Calculated properties

r²SCAN predicts that a substitutional Sb impurity at the Si site in Ta2Co3Si (P6_3/mmc, No. 194) (1/6 substitution) has a DOS within ~0.4 eV of E_F of 0.920 states/eV per atom.
r²SCAN predicts that FrAsSe3 (P2_1, No. 4) has a volume of 36.2 Å³/atom.